First-principles data

formula, case, functional, result
gaseous TeBr⁺, "triplet, cation of: tellurium monobromide", ωB97X-D3(BJ), Te–Br distance 2.349 Å
gaseous TeBr, name: tellurium monobromide, ωB97X-D3(BJ), Te–Br distance 2.442 Å
gaseous TeBr(NH2), name: amidobromotellurium, ωB97X-D3(BJ), Te–Br distance 2.493 Å; Te–N distance 1.971 Å; Br–Te–N valence angle 102 °